Simulation summary

Ga3RhO6 (R3) was studied in r²SCAN+rVV10, where its magnetic moment equals 0.00 μB/atom.

Within r2SCAN, orthorhombic CaBeC$_{2}$ (Amm2, No. 38) is found to have a magnetic moment of 0.00 μB/atom.

Within r²SCAN+D4, orthorhombic IrTeCl (Pnma, No. 62) is found to have a magnetic moment of 0.00 μB/atom.

Within r²SCAN+rVV10, hexagonal RbCr$_{2}$SbSe$_{2}$ (P$\bar{6}$m2, No. 187) is found to have a magnetic moment of 0.00 μB/atom.

Within PBE, orthorhombic CrNbO$_{4}$ (Pnc2, No. 30) is found to have a magnetic moment of 0.50 μB/atom.

LaCeRu4 (F-43m) was studied in r2SCAN, where its magnetic moment equals 0.00 μB/atom.

triclinic PdPt$_{2}$S$_{6}$ (P$\bar{1}$, No. 2) was studied in HSE06+D3, where its magnetic moment equals 0.00 μB/atom.

tetragonal LiFe$_{2}$As$_{2}$ (P4mm, No. 99) was studied in r2SCAN, where its magnetic moment equals 0.00 μB/atom.

Within PBE, Ru4Pt5Pb (Cmmm) is found to have a magnetic moment of 0.00 μB/atom.

Within r2SCAN, tetragonal KSrBi (P4/nmm, No. 129) is found to have a magnetic moment of 0.00 μB/atom.

tetragonal SrPd$_{2}$Sn$_{2}$ (I4/mmm, No. 139) was studied in r2SCAN, where its magnetic moment equals 0.00 μB/atom.

hexagonal SrB$_{2}$O$_{3}$F$_{2}$ (P6$_{3}$cm, No. 185) was studied in r2SCAN, where its magnetic moment equals 0.00 μB/atom.

orthorhombic Fe$_{2}$CrO$_{4}$ (Imma, No. 74) was studied in r²SCAN+U, where its magnetic moment equals 0.29 μB/atom. Measurements on Fe2CrO4 (spinel, Fd-3m) find a saturation moment per atom of 0.343 μB (4 K).

tetragonal BaMnSb$_{2}$ (P4/nmm, No. 129) was studied in PBE, where its magnetic moment equals 0.00 μB/atom.

Within r²SCAN+rVV10, Ag2IBr (P3m1) is found to have a magnetic moment of 0.00 μB/atom.

Within r2SCAN, trigonal Co$_{3}$Be$_{2}$P (P$\bar{3}$m1, No. 164) is found to have a magnetic moment of 0.00 μB/atom.

Within r²SCAN+rVV10, monoclinic CuMnO$_{2}$ (C2/m, No. 12) is found to have a magnetic moment of 0.00 μB/atom.

Within r2SCAN, 12R-Ba$_{4}$PrMn$_{3}$O$_{12}$ (remark: 4f moments left out; the magnetic order is undecided) is found to have a magnetic moment of 0.00 μB/atom.

Within r²SCAN+rVV10, orthorhombic Mg$_{2}$Al$_{2}$SbN$_{5}$ (Pna2$_{1}$, No. 33) is found to have a magnetic moment of 0.00 μB/atom.

Within r2SCAN, HfFe4As2 (P42/mnm) is found to have a magnetic moment of 1.38 μB/atom.

cubic In$_{2}$TiBr$_{6}$ (Fm$\bar{3}$m, No. 225) was studied in HSEsol, where its magnetic moment equals 0.00 μB/atom.

Within HSE06, rock-salt RbH (Fm$\bar{3}$m, No. 225) is found to have a magnetic moment of 0.00 μB/atom.

Within r²SCAN+rVV10, Rh3Zn5 (Pnma) is found to have a magnetic moment of 0.00 μB/atom.

Within r²SCAN+D4, monoclinic C$_{4}$S$_{6}$ (P2$_{1}$/c, No. 14) is found to have a magnetic moment of 0.00 μB/atom.

monoclinic NaTcO(AsO$_{4}$) (C2/c, No. 15) was studied in r2SCAN, where its magnetic moment equals 0.00 μB/atom.

LiMgZrN2 (P3m1) was studied in r2SCAN, where its magnetic moment equals 0.00 μB/atom.

cubic Rb$_{2}$AgBiBr$_{6}$ (Fm$\bar{3}$m, No. 225) was studied in r2SCAN, where its magnetic moment equals 0.00 μB/atom.

Within r²SCANh, trigonal Y$_{2}$NH$_{3}$ (P$\bar{3}$m1, No. 164) is found to have a magnetic moment of 0.00 μB/atom.

rhombohedral La$_{2}$Zn$_{17}$ (R$\bar{3}$m, No. 166) was studied in PBE, where its magnetic moment equals 0.00 μB/atom.

tetragonal LiSc$_{2}$Pd (P4/mmm, No. 123) was studied in PBE, where its magnetic moment equals 0.00 μB/atom.

tetragonal CsLiCrO$_{4}$ (I$\bar{4}$, No. 82) was studied in r2SCAN, where its magnetic moment equals 0.00 μB/atom.

Within r2SCAN, monoclinic Ag$_{3}$AsCl$_{6}$ (P2$_{1}$/m, No. 11) is found to have a magnetic moment of 0.00 μB/atom.